Simulation summary

Formula, Space group, Case, Theory, Remark, Result
4H-SiC, -, "substitutional molybdenum on the silicon site (Mo_Si), 4H polytype, charge -1, spin 3/2, on the quasi-cubic site of Si, about Cs symmetry, nucleus: C with 3 Si at 1.85 Å and 1 Mo at 2.09 Å, 2.09 Å from the atom with the most spin", r2SCAN on HSE06 geometries, in a test radical the isotropic part was over 25% off the all-electron value, ¹³C isotropic hyperfine parameter a_iso -8.43 MHz; b(¹³C) (where A∥ = a + 2b) 0.53 MHz
C, Fd-3m, "substitutional titanium dopant (Ti_C), charge +1, spin 1/2, about C1 symmetry, nucleus: C with 4 C at 1.48 to 1.57 Å, 2.68 Å from the atom with the most spin", hybrid DFT (HSE06), -, ¹³C isotropic hyperfine parameter a_iso 8.13 MHz; b(¹³C) (where A∥ = a + 2b) 0.67 MHz; local spin population from Voronoi analysis 0.004 electrons; s-orbital spin population in the atom's PAW sphere 0.001 electrons; p-projected spin magnetization within the atom's PAW sphere 0.002 electrons